Calculated properties

crystal & space group & method & result \\
\hline
Pt8Si2B & C2/m & DFT-r2SCAN & electronic density of states N(EF) with SO coupling 0.33 per eV per atom; binding energy per atom relative to free atoms (SOC included) 5.58 eV per atom \\
cuprosklodowskite (CuU2Si2O10(OH)2·6H2O) & - & DFT-r2SCAN & magnetic moment 0.03 Bohr magnetons per atom \\
MgPd2 & I4/mmm & DFT-r2SCAN & real part of the relative permittivity at 633 nm -6.5; ε2 at 633 nm 13 \\
Mg3Rh2Si & Fd-3m & DFT-r2SCAN & main component Vzz of the EFG tensor at Mg -2.37 ×10²¹ V/m²; Mg quadrupolar asymmetry parameter ηQ 0.41; magnitude of CQ(Mg) 11.4 MHz; highest nuclear quadrupole resonance frequency of magnesium 3.31 MHz; main component Vzz of the EFG tensor at Rh -6.57 ×10²¹ V/m²; Rh quadrupolar asymmetry parameter ηQ 0.00 \\